| Formula | Space group | Functional | Direction-averaged hole mass m$_h$ (harmonic mean) [m_e] | Energy relative to the composition-weighted average of AgCuIn$_2$Se$_2$Te$_2$ and AgCuIn$_2$S$_2$Te$_2$ in their C2 forms [meV atom⁻¹] |
|---|---|---|---|---|
| AgCuIn₂SSeTe₂ | P1 | HSE06 | 0.228 | -0.851 |